DFT results

[PET-OMat-S (machine-learned potential)] PdCoLa₂Ge₄Si₂ (space group P4mm), 1 + 1 superlattice: bulk modulus B = 95 GPa